DFT results

Q: What does optB88-vdW give for SrPd2As2P2 (space group Immm)?
A: The volume is 21.9 Å³ per atom.

Task: estimate the DFT-PBEsol result for TaNb5Ru6 (space group Immm).
Answer: volume 15.5 Å³ per atom